Computed values

Task: estimate the HSE result for AlFeSc2O6 (No. 12) (remark: doubtful).
Answer: largest local magnetic moment (spin contribution) 1.857 μ_B

Task: estimate the PBEsol+D3(BJ) result for Bi4Se3Te3 (No. 10) (remark: doubtful: the gap is so narrow that the bands may be crossed or inverted).
Answer: calculated electronic band gap 0.08 eV

Task: estimate the revTPSS result for CaGa2 (P63/mmc) (+1% biaxial strain in the (0001) plane).
Answer: electronic density of states near the Fermi level (within about 0.2 eV) 0.133 states/eV per atom

Task: estimate the GGA-PBE result for ZnCdO2 (No. 8).
Answer: unit-cell parameter a 12.64 Å, cell length b 3.444 Å, unit-cell parameter c 8.289 Å, calculated density 5.973 g/cm³, mean distance to the closest neighbouring atom 2.071 Å and conventional unit cell angle β 104.2 degrees

Q: What does GGA-PBE give for AlGaIn2O6 (No. 187) (+1% biaxial strain parallel to (0001), zero out-of-plane strain)?
A: The lowest zone-centre optic mode frequency (negative when imaginary) is 84.24 1/cm and the orientationally averaged electronic relative permittivity εr,∞ is 4.375.

Q: What does SCAN give for Cd2MgPAs (No. 156) (under uniaxial strain of +3.6% in the [11-20] direction)?
A: The E_strained − E_unstrained is 4.113 meV per atom and the uniaxial stress (+ tensile, − compressive) is 1.823 GPa.

Q: What does r2SCAN+D3(BJ)-ATM give for CdAlInO4 (No. 160)?
A: The directionally averaged hole effective mass (harmonic mean) is 2.728 m₀.

Task: estimate the GGA-PBE result for Ti3ZrSi8 (No. 21).
Answer: unit-cell parameter a 8.392 Å, cell length b 8.680 Å, unit-cell parameter c 4.883 Å, calculated density 4.291 g/cm³, mean distance to the closest neighbouring atom 2.560 Å and min. Ti–1NN distance 2.546 Å